DFT results

DFT (PBEsol) gives a two-dimensional crystal of AgSbBr₄ an average electron effective mass of 0.41 m_e.
LAK predicts that a sheet of PtSe2 (+1% uniaxial strain in its plane, at right angles to a shortest lattice vector) (remark: doubtful) has an average electron effective mass of 0.32 m_e.
DFT (PBEsol) gives ordered Mg₀.₂Zn₀.₈O (space group I-4) (ε_biax = +1% in the (001) plane) an average electron effective mass of 0.19 m_e.
revPBE gives CSiO₄ (space group C2) an average electron effective mass of 0.60 m_e.
r²SCAN+rVV10 predicts that magnesite (MgCO₃) (ε_biax = +3% in the (11-20) plane) has an average electron effective mass of 1.10 m_e.
DFT (PBE) predicts that the magnesium iridium oxide MgIr₂O₄ (space group Fd-3m) has an average electron effective mass of 0.54 m_e.
DFT (PBEsol) gives ordered In₀.₅Al₀.₅YN₂ (space group P3m1) (ε_biax = +0.5% in the (0001) plane) an average electron effective mass of 0.16 m_e.
DFT-LDA gives ordered ScIn₀.₅Al₀.₅O₃ (space group R3) (ε_biax = +2% in the (0001) plane) an average electron effective mass of 0.44 m_e.
rev-vdW-DF2 predicts that Sc2Ga2AlN5 (space group R3m) has an average electron effective mass of 0.36 m_e.
DFT (PBEsol) predicts that Hf₃SiO₈ (space group Pmm2) (lattice fixed to that of Hf₃TiO₈) has an average electron effective mass of 0.49 m_e.
rev-vdW-DF2 predicts that realgar (AsS) (space group P2₁/c) has an average electron effective mass of 0.75 m_e.
DFT (PBE) predicts that Hg2As3I (space group C2/c) has an average electron effective mass of 0.14 m_e.
PBE+SOC gives a sheet of Ga2SeS an average electron effective mass of 0.20 m_e.
r2SCAN meta-GGA gives Mg₄PbSeTe₄ (space group R3m) an average electron effective mass of 0.74 m_e.
rSCAN gives Pb₃F₅I (space group Cmc2₁) (under an applied pressure of 4.5 GPa) (remark: doubtful) an average electron effective mass of 0.82 m_e.
DFT-LDA gives w-BN ([1-100] axis strained uniaxially by +1.2%) an average electron effective mass of 0.41 m_e.
mBJ predicts that the scandium indium oxide ScInO₃ (space group R32) has an average electron effective mass of 0.49 m_e.
r2SCAN meta-GGA predicts that the scandium lead tantalum oxide ScPb₂TaO₆ (space group Amm2) (remark: doubtful) has an average electron effective mass of 0.83 m_e.
DFT (PBEsol) gives ordered CdSe₀.₂₅Te₀.₇₅ (space group P3m1) (ε_biax = +1% in the (0001) plane) an average electron effective mass of 0.05 m_e.
PBE+D3(BJ) gives ordered AlTe₀.₂₅Se₀.₅S₀.₂₅ (space group P31m) an average electron effective mass of 0.47 m_e.
rev-vdW-DF2 predicts that ordered Sn₀.₂₅Ge₀.₇₅Se (space group Pm) ([010] axis strained uniaxially by -1.2%) (remark: doubtful) has an average electron effective mass of 0.22 m_e.
AM05 predicts that the hafnium tin oxide HfSnO₄ (space group Cmmm) (ε_biax = +1.6% in the (100) plane) has an average electron effective mass of 0.30 m_e.
DFT (PBE) gives ordered Hf₀.₂₅Zr₀.₇₅Se₂ (space group Amm2) an average electron effective mass of 0.57 m_e.
DFT-LDA gives the rubidium tin sulfide Rb₄SnS₄ (space group P-43m) an average electron effective mass of 0.44 m_e.
DFT (PBEsol) predicts that the rubidium lanthanum gold oxide RbLaAu₄O₈ (space group I-4) (remark: doubtful: the k-points may have missed a band edge, or a crossing of bands) has an average electron effective mass of 1.33 m_e.
DFT (PBEsol) gives YGe2NbO8 (space group I-4) (-1% uniaxial strain along [100]) (remark: doubtful: the k-points may have missed a band edge, or a crossing of bands) an average electron effective mass of 1.94 m_e.
DFT (PBE) predicts that Cs2Li2SiO4 (space group P-1) (-1.2% biaxial strain in the (100) plane) has an average electron effective mass of 0.46 m_e.
rev-vdW-DF2 gives scheelite WSrO₄ (space group I4₁/a) (under an applied pressure of 5 GPa) (remark: doubtful) an average electron effective mass of 3.08 m_e.
PBE+D3 gives AlB₃N₄ (space group Imm2) (under an applied pressure of 4.5 GPa) (remark: doubtful) an average electron effective mass of 0.76 m_e.
DFT (PBEsol) predicts that ordered Ba₀.₅Sr₀.₅HfO₃ (space group Imm2) has an average electron effective mass of 0.58 m_e.
r2SCAN meta-GGA predicts that the lead hafnium titanium oxide Pb₃HfTi₂O₉ (space group Cmmm) (remark: doubtful) has an average electron effective mass of 0.78 m_e.
DFT-LDA gives cubic perovskite HfCaO₃ an average electron effective mass of 0.48 m_e.